Simulation summary

NiPd5S (#123) was studied in DFT-r2SCAN, where its crystallographic density Dx equals 9.97 g/cm3.